Within TM, IrAlO₄ (space group No. 109) is found to have a near-Fermi-level density of states (DOS, window half-width ≈ 0.4 eV) of 0.323 states/eV per atom. Ta₅WRu₆ (space group No. 71) was studied in DFT (r2SCAN), where its near-Fermi-level density of states (DOS, window half-width ≈ 0.4 eV) equals 0.506 states/eV per atom, its Voigt–Reuss–Hill shear modulus equals 114.5 GPa, its Hill Young's modulus EH equals 301.7 GPa, its VRH Poisson's ratio equals 0.317, its isotropic aggregate VP equals 5.332 km s⁻¹ and its S-wave velocity of the polycrystalline material equals 2.758 km s⁻¹. Within r²SCAN+rVV10, TiNbC (space group No. 164) (P-3m1 order with 25% unlike pairs) is found to have a near-Fermi-level density of states (DOS, window half-width ≈ 0.4 eV) of 0.702 states/eV per atom. Zr2NiSi3 (space group P63/mmc) was studied in HISS, where its near-Fermi-level density of states (DOS, window half-width ≈ 0.4 eV) equals 0.256 states/eV per atom. Pd₉AuSn₂ (space group No. 164) (on the lattice of Ni9AuSn2) was studied in DFT (PBEsol), where its near-Fermi-level density of states (DOS, window half-width ≈ 0.4 eV) equals 0.380 states/eV per atom. Within MGGAC, Ti₄S₅Te₃ (space group No. 156) is found to have a near-Fermi-level density of states (DOS, window half-width ≈ 0.4 eV) of 0.450 states/eV per atom. Ag₉Al₅Zn (space group No. 146) was studied in BLYP, where its near-Fermi-level density of states (DOS, window half-width ≈ 0.4 eV) equals 0.294 states/eV per atom. Within DFT (r2SCAN), Sc3GeN2 (space group P63/mmc) (at 3 GPa) is found to have a near-Fermi-level density of states (DOS, window half-width ≈ 0.4 eV) of 0.193 states/eV per atom.